- BaNi3Ga2 (C2/m): r2SCAN width of the hyperbolic region 0.00 eV, mean imaginary part of the interband dielectric function from 800 to 2500 nm 32
- RuGa (C2/m): r2SCAN width of the hyperbolic region 0.00 eV, mean imaginary part of the interband dielectric function from 800 to 2500 nm 42
- La₄MgZn₂Ga (R3̄m): r2SCAN width of the hyperbolic region 0.00 eV, mean imaginary part of the interband dielectric function from 800 to 2500 nm 30
- Ba₂AgGa₂ (C2/m): r2SCAN width of the hyperbolic region 0.00 eV, mean imaginary part of the interband dielectric function from 800 to 2500 nm 31
- MgGaSn₄ (P2₁/c): r2SCAN width of the hyperbolic region 0.00 eV, mean imaginary part of the interband dielectric function from 800 to 2500 nm 95
- Ca₂TaIr₄Ge₃ (P4̄m2): r2SCAN width of the hyperbolic region 0.00 eV, mean imaginary part of the interband dielectric function from 800 to 2500 nm 23
- Mg₆IrIn₂ (Immm): r2SCAN width of the hyperbolic region 0.00 eV, mean imaginary part of the interband dielectric function from 800 to 2500 nm 34
- La4AgAuN (Cmcm): r2SCAN width of the hyperbolic region 0.00 eV, mean imaginary part of the interband dielectric function from 800 to 2500 nm 23
- Sr3LaCu2O8 (Amm2): r2SCAN width of the hyperbolic region 1.36 eV, mean imaginary part of the interband dielectric function from 800 to 2500 nm 4.1
- YNiZn (Pnma): r2SCAN width of the hyperbolic region 0.00 eV, mean imaginary part of the interband dielectric function from 800 to 2500 nm 43
- Sr₂Pt₄InAs₃ (P4̄m2): r2SCAN width of the hyperbolic region 0.00 eV, mean imaginary part of the interband dielectric function from 800 to 2500 nm 30
- Ca₃LaMg₄ (P4/mmm): r2SCAN width of the hyperbolic region 0.00 eV, mean imaginary part of the interband dielectric function from 800 to 2500 nm 28
- La2Cu (I4/mmm): r2SCAN width of the hyperbolic region 0.00 eV, mean imaginary part of the interband dielectric function from 800 to 2500 nm 37
- Ca₃Pd₇Cu₂ (R3̄m): r2SCAN width of the hyperbolic region 0.00 eV, mean imaginary part of the interband dielectric function from 800 to 2500 nm 36
- La3Ag2Zn3 (Cmcm): r2SCAN width of the hyperbolic region 0.00 eV, mean imaginary part of the interband dielectric function from 800 to 2500 nm 51
- LaPtGe (I4₁md): r2SCAN width of the hyperbolic region 0.00 eV, mean imaginary part of the interband dielectric function from 800 to 2500 nm 34
- BiO₂ (bismuth tetroxide) (I4/m): r2SCAN width of the hyperbolic region 0.00 eV, mean imaginary part of the interband dielectric function from 800 to 2500 nm 3.2
- Ca4PdAu2 (R-3m): r2SCAN width of the hyperbolic region 0.00 eV, mean imaginary part of the interband dielectric function from 800 to 2500 nm 42
- CsCu₂Se₂ (I4/mmm): r2SCAN width of the hyperbolic region 0.50 eV, mean imaginary part of the interband dielectric function from 800 to 2500 nm 2.4
- Y₃NiRh₂ (P4/mmm): r2SCAN width of the hyperbolic region 0.00 eV, mean imaginary part of the interband dielectric function from 800 to 2500 nm 34
- Mg2Ni2Ge (Immm): r2SCAN width of the hyperbolic region 0.00 eV, mean imaginary part of the interband dielectric function from 800 to 2500 nm 30
- Ti2Ni9Ge (P4/mmm): r2SCAN width of the hyperbolic region 0.00 eV, mean imaginary part of the interband dielectric function from 800 to 2500 nm 49
- YAgZn2 (Cmcm): r2SCAN width of the hyperbolic region 0.00 eV, mean imaginary part of the interband dielectric function from 800 to 2500 nm 35
- Sr2Ag4In3 (Cmce): r2SCAN width of the hyperbolic region 0.00 eV, mean imaginary part of the interband dielectric function from 800 to 2500 nm 49
- Nb4Al (Fmmm): r2SCAN width of the hyperbolic region 0.00 eV, mean imaginary part of the interband dielectric function from 800 to 2500 nm 48
- La₂Cu₂AsO₂S (P4mm): r2SCAN width of the hyperbolic region 0.88 eV, mean imaginary part of the interband dielectric function from 800 to 2500 nm 3.9
- MoPd9Ag2 (P4/mmm): r2SCAN width of the hyperbolic region 0.00 eV, mean imaginary part of the interband dielectric function from 800 to 2500 nm 62
- Y₂PdCu₃Al₄ (P4̄m2): r2SCAN width of the hyperbolic region 0.00 eV, mean imaginary part of the interband dielectric function from 800 to 2500 nm 31
- Y₃PdCu₂ (P4/mmm): r2SCAN width of the hyperbolic region 0.00 eV, mean imaginary part of the interband dielectric function from 800 to 2500 nm 27
- Sr₄Ag₅Zn₂ (P2/m): r2SCAN width of the hyperbolic region 0.00 eV, mean imaginary part of the interband dielectric function from 800 to 2500 nm 33
- Ta₈Pt (Fmmm): r2SCAN width of the hyperbolic region 0.00 eV, mean imaginary part of the interband dielectric function from 800 to 2500 nm 60
- LaRhIrGe₂ (P4/nmm): r2SCAN width of the hyperbolic region 0.00 eV, mean imaginary part of the interband dielectric function from 800 to 2500 nm 38